Calculations on LiMnFeF6 [P312] with r²SCAN+U yield a density of 3.79 g/cm³.